[r²SCAN+rVV10] Ag3TaSe3S (R3m): maximum phonon wavenumber = 388 1/cm, highest zone-centre LO frequency = 388 1/cm, first moment of the normalized phonon density of states = 145 1/cm, Debye temp. (from avg. phonon frequency) = 279 K, max. phononic bandgap width = 115 1/cm, zero-point energy = 27.0 meV per atom
[r²SCAN] CaGaO(BO3) (Ccc2): maximum phonon wavenumber = 1376 1/cm, highest zone-centre LO frequency = 1370 1/cm, first moment of the normalized phonon density of states = 475 1/cm, Debye temp. (from avg. phonon frequency) = 912 K, max. phononic bandgap width = 254 1/cm, zero-point energy = 88.4 meV per atom
[r²SCAN] DyPtBi (F-43m) (remark: may be too low, without LO-TO splitting): maximum phonon wavenumber = 147 1/cm
[r²SCAN] Cs3(B12H12)Br (R-3m): maximum phonon wavenumber = 2597 1/cm, first moment of the normalized phonon density of states = 905 1/cm, Debye temp. (from avg. phonon frequency) = 1736 K, max. phononic bandgap width = 1436 1/cm, zero-point energy = 168.3 meV per atom, specific heat at constant volume at 298 K = 0.478 kJ/(kg K)
[r²SCAN] CaAl2Ge2O8 (P-3): maximum phonon wavenumber = 1152 1/cm, highest zone-centre LO frequency = 1152 1/cm, first moment of the normalized phonon density of states = 435 1/cm, Debye temp. (from avg. phonon frequency) = 835 K, max. phononic bandgap width = 145 1/cm, zero-point energy = 80.9 meV per atom
[r²SCAN] lithium tantalum oxide (Li3TaO4) (P2/c): maximum phonon wavenumber = 830 1/cm, highest zone-centre LO frequency = 830 1/cm, first moment of the normalized phonon density of states = 378 1/cm, Debye temp. (from avg. phonon frequency) = 725 K, max. phononic bandgap width = 14 1/cm, zero-point energy = 70.3 meV per atom
[r²SCAN+rVV10] TeSe2 (P21): maximum phonon wavenumber = 230 1/cm, highest zone-centre LO frequency = 227 1/cm, first moment of the normalized phonon density of states = 115 1/cm, Debye temp. (from avg. phonon frequency) = 221 K, max. phononic bandgap width = 24 1/cm, zero-point energy = 21.4 meV per atom
[r²SCAN+rVV10] CrPTeS3 (C2/m): maximum phonon wavenumber = 599 1/cm, highest zone-centre LO frequency = 599 1/cm, first moment of the normalized phonon density of states = 244 1/cm, Debye temp. (from avg. phonon frequency) = 468 K, max. phononic bandgap width = 117 1/cm, zero-point energy = 45.4 meV per atom
[r²SCAN] silver magnesium fluoride (Ag2MgF4) (Cmmm): maximum phonon wavenumber = 517 1/cm, highest zone-centre LO frequency = 517 1/cm
[r²SCAN+rVV10] yttrium indium selenide (YIn3Se4) (R-3m) (remark: may be too low, without LO-TO splitting): maximum phonon wavenumber = 227 1/cm
[r²SCAN] silver zinc gallium oxide (AgZn2GaO4) (I-42m): maximum phonon wavenumber = 664 1/cm, highest zone-centre LO frequency = 664 1/cm, first moment of the normalized phonon density of states = 307 1/cm, Debye temp. (from avg. phonon frequency) = 590 K, max. phononic bandgap width = 72 1/cm, zero-point energy = 57.2 meV per atom
[r²SCAN+U+rVV10] Rb3V2Br9 (P63/mmc): maximum phonon wavenumber = 299 1/cm, highest zone-centre LO frequency = 299 1/cm, first moment of the normalized phonon density of states = 109 1/cm, Debye temp. (from avg. phonon frequency) = 208 K, max. phononic bandgap width = 60 1/cm, zero-point energy = 20.2 meV per atom